compound, symmetry, system, theory, lowest optical phonon at the zone centre (negative if imaginary) [cm⁻¹], mean electronic relative permittivity, long-wavelength refractive index (mean over directions)
c-Hf3N4, -, "ε = +3% along [110], all other strain components zero", r2SCAN meta-GGA, 81.75, 9.942, 3.153
Cs2MgI2Cl2, I4/mmm, uniaxial [100] strain of -2.25%, r²SCAN+D3(BJ)-ATM, 36.72, 3.046, 1.745